Calculated properties

Q: What does PBEsol+U give for SmFeSn in P4/nmm?
A: The magnetic moment is 2.8 μB per atom.